DFT results

Calculations on TaNbW2Se7Te (space group Cm) with MACE-MPA-0 (machine-learned potential) (remark: doubtful: it includes the strain energy of another functional's geometry) yield a ΔE_mix vs. Cm Nb2W2Se7Te and Cm Ta2W2Se7Te of 1.638 meV per atom.